gas-phase dissociative ionization e⁻ + GeH3(NEtMe) → GeH3 + NEtMe⁺ (rearranged) + 2 e⁻ by PBE0-D3(BJ)//ωB97X-D3(BJ) (remark: not checked against measurements) => thermochemical threshold energy at 0 K 8.11 eV
amorphous Ga-Zn mixed oxide with a molar Ga-to-Zn ratio of 1:2, H atom (of a hydroxyl; nearest O at 0.967 and 2.49 Å; its O has Zn at 1.89 Å (which has 4 O), Zn at 2.13 Å (6 O)) at interstitial H (charge -1; as a hydroxyl; nearest metals Ga at 2.3 Å, Zn at 2.3 Å, Zn at 2.4 Å, Zn at 2.6 Å and Zn at 2.7 Å) by HSE06 on r2SCAN geometries (remark: such values missed their lab check, which had only other elements; a learned potential made the glass; metals trap two of the electrons, and in HSE06 such forms are almost never as stable as charge +1; includes a lasting rearrangement of the glass) => quadrupole coupling C_Q of ²H 0.297 MHz, field-gradient asymmetry η 0.04
short-circuited CoSi2/o-Hf0.5Zr0.5O2/CoSi2 heterostructure (polar Pca2_1 phase, Si-terminated electrodes, all layers (001)-oriented), ordered-alloy film of 8 cation layers, fluorite-structure CoSi2 strained to the film lattice, monodomain with sharp interfaces, polarization relative to the cubic fluorite phase by RPBE on r2SCAN+rVV10 geometries (remark: not checked against measurements; the electrode is strained by up to 5.1%) => out-of-plane electric field in the film (negative if it opposes the polarization) -0.5 MV/cm
clean TiO2-terminated (001) surface of tetragonal SrTiO3, etch step *TiF + HF(g) → *TiF-F + H (on 1 O) (HF splitting its H-F bond; once the site has reacted with 1 HF), 1.21 nm² supercell by r2SCAN+rVV10 (remark: a surface atom is also pulled from its site) => zero-point correction to the reaction energy (from the separated reactants to the product) 0.09 eV
polar orthorhombic (Pca21) HfO2 with La on 6.25% of the cation sites, Al on 6.25% of the cation sites and compensating vacancies on 3.12% of the O sites, stress-free, one quasi-random Hf28La2Al2O62 cell by r2SCAN (remark: not checked against measurements; the polar phase is strongly distorted) => Hill bulk modulus 175 GPa, Hill shear modulus 80 GPa
amorphous In-Zn mixed oxide with a molar In-to-Zn ratio of 5:1, O atom (bonded to 3 In and 1 Zn; 3.53 Å from the defect) at interstitial H (charge +1; as a hydroxyl; nearest metals Zn at 2.6 Å, In at 2.7 Å, Zn at 2.8 Å, In at 2.9 Å and In at 3.2 Å) by LAK on r2SCAN geometries (remark: such values missed their lab check; a learned potential made the glass) => quadrupole coupling C_Q of ¹⁷O 4.68 MHz
reaction AlH2(Me-amd)* → AlH(Me-amd)* + H* on Al/Rh-terminated RhAl(110), Me-amd: N,N'-dimethylacetamidinate by rev-vdW-DF2 => Al-H distance in the transition state (breaking bond) 2.52 Å, magnitude of the transition state's imaginary frequency (rigid slab) 360 cm-1, net Bader charge on the adsorbate in the transition state 0.75 e
clean (100) surface of silicon with buckled dimers in a p(2×2) arrangement, one impact of a neutral 25 eV He atom, 0° off-normal, 0 K slab, initial line of flight 1.79 Å from Si in the top layer and 0.84 Å from Si at z = 1.4 Å, depth z positive into the slab from the outermost host atom by r2SCAN molecular dynamics (remark: one trajectory, not a mean) => gain in potential energy (at 453.6 fs) 7.94 eV